Simulation summary

Within rev-vdW-DF2, the decomposition of surface-bound CH3N(CH2)NH2 to surface-bound CH3N(CH)NH2 and hydrogen adatom on Ru(0001) (remark: this method missed its lab check) is found to have an E_TS − E_IS, with the adsorbed reactant as initial state of 0.49 eV. Within r²SCAN+rVV10//rev-vdW-DF2, the reaction Al(N(CH3)2)(CH3)* → Al(CH3)* + N(CH3)2* on Mo(321) (remark: the same calculation in rev-vdW-DF2 missed its lab check) is found to have an E_TS − E_IS, with the adsorbed reactant as initial state of 0.14 eV.